Calculations on ScSn2BiO6 [P4/mmm] with MACE-MPA-0 (machine-learned potential) (remark: without LO-TO splitting) yield a maximum zone-center phonon frequency (no LO-TO splitting) of 662 1/cm.
Calculations on MgHgSeTe [R3m] with MACE-MPA-0 (machine-learned potential) (remark: without LO-TO splitting) yield a maximum zone-center phonon frequency (no LO-TO splitting) of 223 1/cm.